Calculated properties

ωB97M-V/SMD//B3LYP-D4 run on Si–Si bond cleavage by water in the Si cluster model Si(OH)3-SiH(SiH3)2 in the aqueous phase, in pure water, 3 extra waters treated explicitly, associative pathway other than the most favorable one found (remark: this method missed its lab check) finished: effective activation Gibbs energy at 25 °C (maximum rise above the lowest preceding minimum, reactants included) = 92.4 kJ mol⁻¹
r2SCAN meta-GGA run on BAs in #216, pure shear stress on the (110) plane in the [001] direction finished: volume strain εV under 1.4% applied shear strain = 0.0 %, volume strain εV under 3.5% applied shear strain = 0.1 %, volume strain εV under 7% applied shear strain = 0.3 %, volume strain εV under 10.5% applied shear strain = 0.7 %, volume strain εV under 14% applied shear strain = 1.3 %, volume strain εV under 17.5% applied shear strain = 2.1 %
PBEsol on r²SCAN geometries run on RuSi in Pm-3m, interstitial W (remark: not checked against measurements; it pushes an atom of Si off its site) finished: heat of solution of W from bulk tungsten = 8.30 eV
r²SCAN on HSE06 geometries run on corundum (Al2O3), Mg_Al-Zn_Al pair, charge -1, spin 1/2, about C1 symmetry, nucleus: Zn with 6 O at 1.92 to 2.13 Å, part of the defect, 2.08 Å from the atom with the most spin (remark: HSE06, which gave the structure, may spread the hole too far; the isotropic part lacks core polarization) finished: ⁶⁷Zn isotropic hyperfine interaction A_iso = -45.3 MHz, axial hyperfine parameter b(⁶⁷Zn) (where A∥ = a + 2b) = 15.8 MHz